Simulation summary

| Formula | Symmetry | experiment | Theory | Result |
|---|---|---|---|---|
| Co1 Ge8 Sc4 | Pmm2, no. 25 | - | r2SCAN | D_calc 5.90 g/cm³; formation energy ΔEcp relative to the most competing phases 39 meV per atom; E_coh per atom 4.53 eV per atom; Fermi-level density of states 0.41 per eV per atom |
| Cu2 Ge1 S3 Te1 Zn1 | Cm, no. 8 | - | r²SCAN+rVV10 | D_calc 5.03 g/cm³; formation energy ΔEcp relative to the most competing phases 50 meV per atom; E_coh per atom 3.65 eV per atom |
| Hg2 Mg1 Se3 | Imm2, no. 44 | - | AMSET (on r²SCAN+U's bands) | electron mobility in the cell 555.9 cm2/V·s; hole mobility μp in the solar cell 15.1 cm2/V·s |
| angelellite (Fe4O3(AsO4)2) | - | - | r²SCAN+U | elastic shear modulus 66 GPa; Young's modulus 169 GPa |
| ordered Ga0.5Al0.5N | P3m1, no. 156 | - | derived from r²SCAN and from AFQMC on cohesion (with the RPA's size correction) | volume-normalised AFQMC cohesive energy 0.4778 eV/Å³ |
| LiClO4·3H2O | P63mc | density 1.89 g/cm³ | r²SCAN+rVV10 | D_calc 2.05 g/cm³; formation energy ΔEcp relative to the most competing phases 9 meV per atom; E_coh per atom 3.40 eV per atom |
| AgCd2InS4 | Cm | - | r²SCAN+rVV10 | D_calc 4.85 g/cm³; formation energy ΔEcp relative to the most competing phases 27 meV per atom; E_coh per atom 3.24 eV per atom |
| Bi1 Ca1 Pd1 | Pnma, no. 62 | - | r²SCAN, Reuss's bound at 300 K | r2SCAN-calculated K_Reuss at 300 K 59.3 GPa |
| Ca3 Cr2 La1 O12 Ti2 | P1, no. 1 | - | HSE06 | net spin moment 0.0 μB/atom |
| Ga2VO4 | Imma | - | r²SCAN+U | ΔHf -2.2 eV per atom |
| ThP2 | Pnma | - | derived from the RPA on the volume (on r²SCAN's orbitals) | Th mass concentration at the RPA equilibrium volume 5.95 g/cm³ |
| Ni5Sb2 | C2/m | - | r2SCAN | D_calc 9.58 g/cm³; formation energy ΔEcp relative to the most competing phases 21 meV per atom; E_coh per atom 4.18 eV per atom; Fermi-level density of states 0.73 per eV per atom |